r2SCAN+rVV10 predicts that tetragonal thallium monotelluride (TlTe) (space group I4/mcm) has a real dielectric function ε1(633 nm) of 6.9 and an imaginary dielectric function ε2(633 nm) of 21.